Calculated properties

r²SCAN predicts that a (110)-oriented surface of cubic zirconium oxysulfide has a surface energy of 0.9 J/m².
r²SCAN gives a (011)-oriented surface of monoclinic ordered Cd$_{0.5}$Zn$_{0.5}$Sb [P2$_{1}$/m] (remark: perhaps lowered by a distortion) a surface energy of 0.3 J/m².